Calculated properties

Formula & Case & Functional & Remark & Result \\
\hline
CCHCO/Rh(111) & - & optB88-vdW//rev-vdW-DF2 & the same calculation in rev-vdW-DF2 missed its lab check & formation energy E_f with respect to gaseous CH4, H2O and H2 3.77 eV \\
InP:Te (F-43m, [Te] = 1.2×10²¹ cm⁻³, 6.25% of the P sublattice) & neutral dopant repeated periodically, cell clamped at the dopant-free r2SCAN+rVV10 lattice, SO coupling ignored & LAK on r²SCAN geometries & the same calculation in HSE06 missed its lab check; the sampled k-points may miss some valleys & blue shift of the absorption edge of the undoped host at the same electron concentration in jellium 0.997 eV; Drude effective mass of the pure host with as many conduction electrons on a homogeneous positive background 0.326 m_0; bare plasma energy of the jellium-doped host at the same electron density 2.28 eV \\